Within RPBE ΔSCF on r2SCAN+rVV10 geometries, an O atom (bonded to C) of intact adsorbed CO on pristine Al(111) (adsorbate coverage of 0.91 per nm²) (remark: not checked against measurements) is found to have a core-level O 1s binding-energy shift (relative to O bonded to C in gaseous CO, after adding the adsorbate-free surface's work function) of -5.98 eV. Within LAK with a full core hole on r2SCAN geometries, an O atom (neighbours Zn at 2.03 Å (which has 4 O), In at 2.14 Å (5 O), In at 2.16 Å (5 O), In at 2.20 Å (6 O)) in amorphous InGaZnO4 generated with a cooling rate of 3 K/ps (melt-quench model no. 2, without defects, 1 eV smearing, energy calibration from the experimental ZnO peak position) (remark: such values missed their lab check; a learned potential made the glass) is found to have an onset of the O K-edge absorption (where the cross-section reaches 0.25 Mb) of 531.85 eV, a centroid of the O K-edge absorption (over 528 to 548 eV) of 538.27 eV, a peak energy of the O K-edge absorption (1st of 3 peaks) of 533.0 eV, a peak energy of the O K-edge absorption (2nd of 3 peaks) of 538.5 eV and a peak energy of the O K-edge absorption (3rd of 3 peaks) of 543.6 eV. the gas-phase reaction GeEtCl3 → GeEtCl2 + Cl was studied in a collision-limit estimate on ωB97M(2)//PBE0-D3(BJ) (remark: not checked against measurements), where its log10 of an upper bound on the high-pressure rate constant in s⁻¹ (200 °C) equals -26.5, its log10 of an upper bound on the high-pressure rate constant in s⁻¹ (300 °C) equals -18.9 and its log10 of an upper bound on the high-pressure rate constant in s⁻¹ (400 °C) equals -13.5. the surface reaction Rh(acac)3(ads) → Rh(acac)2(ads) + acac(ads) on Rh(111) at an initial O coverage of 5.1 nm⁻² (1.57 nm² cell, acac: acetylacetonate) was studied in harmonic transition-state theory on optB88-vdW//rev-vdW-DF2 (remark: the same calculation in rev-vdW-DF2 missed its lab check on clean surfaces' barriers; any barrier to entering the layer is left out; DFT didn't follow the whole path; may be too fast, as any rise to the separated fragments isn't counted), where its log10 of the reaction probability per collision from the gas (300 °C, if the layer doesn't block it) equals -2.9. the gas-phase ion-pair formation e⁻ + SnHI2 → SnI2⁺ (rearranged) + H⁻ + e⁻ was studied in PBE0-D3(BJ)//ωB97X-D3(BJ) (remark: not checked against measurements), where its thermochemical threshold energy at 0 K equals 9.24 eV. the gas-phase dissociative electron attachment e⁻ + SiF3(NHtBu) → SiF3⁻ + NHtBu was studied in ωB97M-V//ωB97X-D3(BJ) (remark: not checked against measurements), where its thermochemical threshold energy at 0 K equals 2.40 eV. An O atom (neighbours Zn at 1.98 Å (which has 4 O), Zn at 2.03 Å (4 O), In at 2.11 Å (3 O), In at 2.34 Å (5 O); 3.35 Å from the defect) at an O vacancy holding one H (charge 0; as H on metal; the missing O was bonded to 1 In and 2 Zn; nearest metals In at 1.7 Å, Zn at 2.2 Å, Zn at 2.5 Å, Zn at 2.6 Å and Zn at 3.1 Å) in amorphous In-Zn oxide (In:Zn = 1:5) was studied in LAK on r2SCAN geometries (remark: not checked against measurements; a learned potential made the glass; this form is never the stable one in HSE06), where its isotropic ¹⁷O hyperfine coupling equals -23.1 MHz, its principal ¹⁷O hyperfine value (smallest in size) equals -12.7 MHz, its principal ¹⁷O hyperfine value (middle in size) equals -13.2 MHz and its principal ¹⁷O hyperfine value (largest in size) equals -43.3 MHz. Al(CH3)2I* on Al-terminated Al3Ti(110) was studied in optB88-vdW//rev-vdW-DF2 (remark: the same calculation in rev-vdW-DF2 missed its lab check on binding energies; an adsorbate has partly split; some starts fell apart, so it may be short-lived), where its harmonic free energy of adsorption at 10 Pa (200 °C) equals 0.07 eV, its harmonic free energy of adsorption at 10 Pa (300 °C) equals 0.35 eV and its harmonic free energy of adsorption at 10 Pa (400 °C) equals 0.62 eV. Within ωB97M-V without VV10//ωB97X-D3(BJ), gaseous IrI2 (name: iridium diiodide) (remark: not checked against measurements) is found to have a mean static electronic polarizability of 18.3 Å³. Within LC-ωPBE-D3(BJ)/SMD//B3LYP-D4, Si–O bond cleavage in the aluminum silicate cluster model Si(OH)3–OAl(OH)2(H2O) by F⁻ in aqueous solution (1 M etchant, 3 more waters treated explicitly, associative channel) (remark: this method missed its lab check; includes the metal's uptake of water; the metal may hold too few waters; forms with a further bridge, which can be much lower, were left out) is found to have a Gibbs energy of the reactant complex relative to the separated reactants (25 °C) of -12.6 kJ/mol, a Gibbs energy of the first transition state relative to the separated reactants (Si-F forms, 25 °C) of 56.6 kJ/mol, a Gibbs energy of the intermediate relative to the separated reactants (adduct, 25 °C) of 14.3 kJ/mol, a Gibbs energy of the second transition state relative to the separated reactants (Si-O breaks, 25 °C) of 23.6 kJ/mol and a Gibbs energy of the product complex relative to the separated reactants (25 °C) of -1.6 kJ/mol. A pair made of a Si substitutional on Al and an Al monovacancy in alpha-Al2O3 in R-3c, No. 167 (charge 0, spin 1, about C1 symmetry, nucleus: O with 4 Al at 1.85 to 2.08 Å, 2.3 Å from the atom with the most spin, mean of 2 alike) was studied in DD-PBE0 on HSE06 geometries, where its isotropic ¹⁷O hyperfine coupling a equals -17.2 MHz, its axial ¹⁷O hyperfine coupling b (A∥ = a + 2b) equals -10.6 MHz, its quadrupole coupling eQVzz/h of ¹⁷O equals 3.28 MHz and its net spin on the atom (in its Voronoi cell) equals 0.120 electrons. A Ga atom (neighbours O at 1.83, 1.93, 1.98, 2.13 and 2.16 Å; nearest metal Ga at 2.99 Å; 3.9 Å from the defect) at an O vacancy (charge +1; the missing O was bonded to 2 Ga and 2 Zn; nearest metals Ga at 1.8 Å, Ga at 1.8 Å, Zn at 2.3 Å, Zn at 2.4 Å and Zn at 3.5 Å) in amorphous gallium-zinc oxide (1:1 Ga:Zn) was studied in LAK on r2SCAN geometries (remark: not checked against measurements; a learned potential made the glass; the isotropic part lacks core polarization; this form is never the stable one in HSE06), where its isotropic ⁶⁹Ga hyperfine coupling equals 114 MHz, its principal ⁶⁹Ga hyperfine value (smallest in size) equals 111 MHz, its principal ⁶⁹Ga hyperfine value (middle in size) equals 112 MHz and its principal ⁶⁹Ga hyperfine value (largest in size) equals 120 MHz. a 5-layer stack of GaSe in AbbA CaaC AbbA CaaC AbbA stacking (anion positions in capital letters, lowest atomic plane first) was studied in HSE06 on r2SCAN+rVV10 geometries (remark: not checked against measurements), where its calculated band gap equals 2.04 eV. Within r²SCAN, Al replacing Si at the Σ11 (113)[1-10] STGB in fluorite-structure CoSi2 (Si-site substitution, d = 1.4 Å from the GB plane, GB area per solute 0.94 nm²) (remark: not checked against measurements) is found to have a segregation energy from a substitutional site in bulk CoSi2 (negative if bound) of -0.59 eV. Within scalar-relativistic r2SCAN, the Te–Ir pair (neutral atoms, isolated) (unrestricted formalism, lowest electronic state obtained) (remark: spin-contaminated, so the true ground state's may differ) is found to have a net number of unpaired spins (0.6 Å apart) of 1. an O vacancy near the interface of SiO2 on Si0.5Ge0.5(001) strained to Si (0.7 Å into the amorphous SiO2 from interface 2, at a site bonded to 2 Si) was studied in r²SCAN (remark: one site in one model; one charge is only metastable; the same calculation in HSE06 missed its lab check), where its transition level above valence band of Si0.5Ge0.5 (+2/+1) equals -0.62 eV, its transition level above valence band of Si0.5Ge0.5 (+2/0) equals -1.44 eV and its transition level above valence band of Si0.5Ge0.5 (+1/0) equals -2.26 eV. gaseous SiMe2(dmp) (name: (3-dimethylaminopropyl)dimethylsilicon) was studied in ωB97M-V//ωB97X-D3(BJ) (remark: not checked against measurements), where its adiabatic ionization energy equals 3.50 eV. substitutional Sb at a site 4.4 Å below the W(110) surface was studied in BEEF-vdW on rescaled rev-vdW-DF2 geometries (remark: the same calculation in rev-vdW-DF2 missed its lab check on pure metals), where its substitution energy (Sb taken from gaseous SbH3 minus 3/2 H2, W returned to solid W) equals 0.84 eV. the gas-phase dissociative ionization e⁻ + GaMe(NMe2)2 → Ga(NMe2)2 + CH3⁺ + 2 e⁻ was studied in ωB97M-V//ωB97X-D3(BJ) (remark: not checked against measurements), where its thermochemical threshold energy at 0 K equals 13.05 eV. single potassium adatom on suspended monolayer GaSe without defects (landing site, 64 atoms in the sheet supercell) was studied in r2SCAN+rVV10 (remark: the spin state depends on the k-mesh), where its highest filled level relative to the vacuum (on the atom's side) equals -2.44 eV and its lowest empty level relative to the vacuum (on the atom's side) equals -2.36 eV. an O vacancy near the interface of SiO2 on Si0.75Ge0.25(001) strained to Si (2.0 Å into the amorphous SiO2 from interface 1, total charge 0, reaction: Si-Si + H2 → Si-H + H-Si) was studied in HISS + transition-state theory with a kT/h prefactor (remark: one path at one site in one model; may include a change elsewhere in the stack; not checked against measurements), where its log10 of the zero-point-corrected reverse rate per second (at 125 °C) equals -20.9 and its log10 of the zero-point-corrected reverse rate per second (at 400 °C) equals -6.9. An O atom (bonded to 2 In and 1 Ga; 1.89 Å from the defect) at interstitial H (charge +1; as a hydroxyl; nearest metals Ga at 2.4 Å, In at 2.6 Å, Zn at 2.6 Å, Ga at 2.8 Å and In at 3.1 Å) in amorphous phase of In-Ga-Zn-O with 3:2:1 cation stoichiometry was studied in HSE06 on r2SCAN geometries (remark: such values missed their lab check; a learned potential made the glass), where its quadrupole coupling C_Q of ¹⁷O equals 4.24 MHz. gaseous SbH2Cl (name: chlorodihydridoantimony) was studied in ωB97M-V//ωB97X-D3(BJ), where its Sb 5p share of the orbital emptied by vertical ionization equals 45 %, its Cl 3p share of the orbital emptied by vertical ionization equals 26 %, its Sb 5s share of the orbital emptied by vertical ionization equals 15 %, its H 1s share of the orbital emptied by vertical ionization equals 13 % and its root-mean-square radius of the orbital emptied by vertical ionization equals 1.9 Å. The etch step (*Ge)2(*GeF)SiF + H(g) → (*Ge)(*GeF)SiHF + *Ge• (H• breaking the Si-Ge back bond, from the Si side) on (100)-oriented Si0.5Ge0.5 with a 2×1 surface whose dimer atoms each carry one F (at a site with one Si that starts bonded to F at 1.59, Ge at 2.38, Ge at 2.38 and Ge at 2.46 Å, whose 2.38 Å bond breaks, 1.22 nm² cell) was studied in HSE06-D3(BJ)//r2SCAN+rVV10 with a ωB97M-V cluster correction (remark: not checked against measurements; one random arrangement of the alloy), where its reaction energy (from the separated reactants to the product) equals -1.33 eV. Within LAK on r2SCAN geometries, an O atom (bonded to 2 In and 1 Ga at 1.80 to 2.13 Å) in amorphous In-Ga oxide (In:Ga = 1:1) (defect-free, quenched sample 4) (remark: such values missed their lab check; a learned potential made the glass) is found to have a quadrupole coupling C_Q of ¹⁷O of 5.11 MHz. Within r2SCAN+rVV10, a surface Co atom (bonded to 9 Co, and to In of the adsorbate; level with the adsorbate-free surface's top heavy atom; one of 3 alike) beside reacted InMe3 (split into CH3In (on Co) and 2 × CH3 (on Co)) on pristine Co(0001) (adsorbate coverage of 1.19 per nm²) (remark: other products may be lower) is found to have a shortest bond length Co-Co of 2.40 Å, a longest bond length Co-Co of 2.49 Å and a bond length Co-In (to the adsorbate) of 2.73 Å. Within ωB97M-V//ωB97X-D3(BJ), the gas-phase addition MoO2Br2 + SiH2Cl2 → MoO(SiH2ClO)Br2Cl (remark: not checked against measurements) is found to have an activation enthalpy at 298 K (from separated reactants, singlet path) of 77.3 kJ/mol. Within CCSD(T)//ωB97X-D3(BJ), the gas-phase dissociative electron attachment e⁻ + ZnBrI → ZnI⁻ + Br (remark: not checked against measurements) is found to have a thermochemical threshold energy at 0 K of 1.54 eV. Within optB88-vdW//r2SCAN+rVV10, 1,2-ethanedithiol adsorbed on bare Cu(111) (0.88 nm² cell) (remark: not checked against measurements) is found to have a molecular adsorption energy (negative if bound) of -0.96 eV. a free-standing TiO2(001) thin film (rutile, P42/mnm, 10 cation layers) (2×2 slab, coverage of 4 H2O per 84 Å² on each face) was studied in one-shot HSE06 on r2SCAN+rVV10 orbitals and geometries (remark: not checked against measurements; sensitive to the arrangement of H; one-shot gaps come out too wide in this compound; the k-mesh can miss a band edge), where its electron affinity (from the bulk band edge, mean of both faces) equals 3.46 eV. the (10-10) 180° domain wall in wurtzite Ga0.954B0.046N (zigzag-type IDB*, one random solid-solution snapshot, N = 216 sites) was studied in r2SCAN+rVV10, where its lattice constant a (of a single domain) equals 3.148 Å and its lattice constant c (of a single domain) equals 5.130 Å. Within r2SCAN+rVV10, the reaction N-H* + Hf(NEtMe)4 → N-Hf(NEtMe)3* + HNEtMe (first ligand exchange) on α-cristobalite SiO2(101) with 4.9 NH2/nm² (1.63 nm² slab cell) (remark: the surface is metastable, as it has a lower form) is found to have a length of the new Hf-N bond in the product of 2.06 Å.